Calculated properties

- phosphorus diffusing along a symmetric Σ3 (111)[1-10] tilt boundary in FCC copper: GGA-PBEsol (remark: the same calculation in r2SCAN missed its lab check) energy difference between substitutional P and the most stable state of P there 0.00 eV, ΔE(P_Cu–V_Cu) vs. the lowest-energy P configuration there 1.01 eV, energy of the P interstitial/interstitialcy relative to the lowest-energy P configuration there 2.36 eV